Simulation summary

PBEsol predicts that monoclinic ZnSiPAs [Cc] has a formation energy of -0.24 eV per atom.

BEEF-vdW predicts that Pt5Al6 [Immm] has a formation energy of -0.89 eV per atom.

r2SCAN+rVV10 predicts that β-Ag3VO4 has a formation energy of -1.23 eV per atom.

vdW-DF-C09 gives monoclinic NaAl2S3I [Cm] (remark: doubtful: it includes the strain energy of another functional's geometry) a formation energy of -1.24 eV per atom.

PBEsol predicts that tetragonal Ti3Ni4 [I4/mmm] has a formation energy of -0.36 eV per atom.

PET-OMat-S (machine-learned potential) predicts that monoclinic MgZn2HgSTe3 [Pm] has a formation energy of -0.53 eV per atom.

PET-OMat-S (machine-learned potential) gives monoclinic MnAg8Cu2 [C2/m] a formation energy of 0.09 eV per atom.

LDA gives C36H30Te6 [P-1] (remark: doubtful: it includes the strain energy of another functional's geometry) a formation energy of 0.13 eV per atom.

LDA gives tetragonal NbCrPt6 [P4/mmm] (remark: doubtful: it includes the strain energy of another functional's geometry) a formation energy of -0.44 eV per atom.

rVV10 predicts that trigonal Co3CuSn4 [P3m1] (remark: doubtful: it relaxed to a cell whose proportions differ from the given one's by over 8%) has a formation energy of 0.31 eV per atom.

vdW-DF3-opt2 gives monoclinic Pb3Zn3S2Se4 [Cm] (remark: doubtful: it includes the strain energy of another functional's geometry) a formation energy of -0.52 eV per atom.

HSE06 predicts that rhombohedral In5Al3P4Sb4 [R3m] has a formation energy of -0.29 eV per atom.

MACE-MPA-0 (machine-learned potential) gives RhCu2Al4 [Cmmm] a formation energy of -0.49 eV per atom.

HSE06 predicts that tetragonal MgZr2Mo [P4/mmm] (remark: doubtful: it includes the strain energy of another functional's geometry) has a formation energy of -0.01 eV per atom.

PET-MAD-S 1.6 (machine-learned potential) predicts that cubic AuSnSb [P213] has a formation energy of -0.11 eV per atom.

PET-OMAD-S (machine-learned potential) gives Ti7Mo [P4/mmm] a formation energy of 0.04 eV per atom.